Calculated properties

ScIn5CN5 [P1], far pair; DFT-PBEsol (remark: doubtful); pair interaction energy E_int (negative values indicate attraction): -0.792 eV
CaPb7Se8 [Fmm2, #42], close pair; DFT-r2SCAN; pair interaction energy E_int (negative values indicate attraction): -0.007 eV
Cs6Tl3Ti3Br16Cl2 [Cm], close pair; PET-OMat-S (machine-learned potential) (remark: doubtful: the cells may differ in a second way, such as a distortion that only some of them made, so their differences needn't come from the stated change); pair interaction energy E_int (negative values indicate attraction): -0.131 eV
BeAl6P2As5 [C2, #5], far pair; PET-OMAD-S (machine-learned potential); pair interaction energy E_int (negative values indicate attraction): 0.048 eV
In6Ga2P2As5Te [P3m1, #156], far pair; r²SCAN+D4+SOC (remark: doubtful: it includes the strain energy of another functional's geometry); pair interaction energy E_int (negative values indicate attraction): 0.264 eV
Sn6GaGe8C3 [Cm, #8], close pair; DFT-PBEsol (remark: doubtful); pair interaction energy E_int (negative values indicate attraction): 0.054 eV
Bi8Se5Cl [R3m, #160], middle pair; r²SCAN+D3(BJ); pair interaction energy E_int (negative values indicate attraction): 0.424 eV
CdIn5Ga2As6Sb2 [Cm, #8], far pair; r²SCAN+D3(BJ)-ATM+SOC (remark: doubtful: it includes the strain energy of another functional's geometry); pair interaction energy E_int (negative values indicate attraction): 0.060 eV
ScTi7In2C4P2 [Aem2, #39], far pair; HISS (remark: doubtful: it includes the strain energy of another functional's geometry); pair interaction energy E_int (negative values indicate attraction): -0.097 eV
Co8Ga7Ni [I4/mmm], close pair; MACE-MPA-0 (machine-learned potential); pair interaction energy E_int (negative values indicate attraction): 0.209 eV
Cd8PS5Te2 [P-42m, #111], far pair; DFT-r2SCAN; pair interaction energy E_int (negative values indicate attraction): 0.086 eV
ZrSn3S5BrTe2 [P1, #1], middle pair; r²SCAN+SOC (remark: doubtful: it includes the strain energy of another functional's geometry); pair interaction energy E_int (negative values indicate attraction): -0.300 eV